PBE0-D3(BJ) gives the gas-phase reaction GeF2 → GeF + F an initial-state Ge-F bond length for the ligand that is lost of 1.742 Å, a total WMBO to the leaving ligand of 0.76, a compliance-based force constant of the bond that breaks of 398 N/m, a total Bader charge of the departing ligand in the reactant complex of -0.73 e and an electronic dissociation energy to unrelaxed fragments of 545 kJ/mol.